Calculated properties

We ran RPBE ΔSCF on r²SCAN+rVV10 geometries on a surface Ti atom (bonded to 5 N, and to Al of the adsorbate; 0.1 Å below the adsorbate-free surface's top heavy atom) beside the adsorbed product of the step AlEt3 → AlEt2* + Et* on bare, unpassivated (100) TiN (coverage 0.86 per nm²) (remark: its lab check passed, but had no case like this; the product may have lower forms) and found that its Ti 2p3/2 relative binding energy (substrate line set to zero) is -0.14 eV. When a Ti atom (in C8H25N4Ti; bonded to 4 N, and to O of the surface) of reacted Ti(NMe2)4 (turned into C8H25N4Ti (with H from the slab, on O)) on (001)-oriented anatase TiO2 after surface hydroxylation (4.7 × 10¹⁴ terminal OH groups/cm²) (coverage 0.78 per nm²) is calculated with HSE06 ΔSCF on r²SCAN+rVV10 geometries (remark: not checked against measurements; the real surface's full reconstruction is left out; other products may be lower; less sure for a transition metal in a compound), the core-level Ti 2p3/2 binding-energy shift (relative to Ti bonded to 4 N in gaseous Ti(NMe2)4) is 1.24 eV. When a surface Ti atom (bonded to 8 Si, and to C of the adsorbate; 0.1 Å below the adsorbate-free surface's top heavy atom; one of 2 alike) beside intact adsorbed CF on clean C54-TiSi2(001) (coverage 0.64 per nm²) is calculated with PBEsol ΔSCF on r²SCAN+rVV10 geometries (remark: its lab check passed, but had no case like this; the thin slab distorts; the surface is metastable, as it has a lower form; at best metastable, as a reacted form is lower), the Ti 2p3/2 relative binding energy (substrate line set to zero) is 0.40 eV.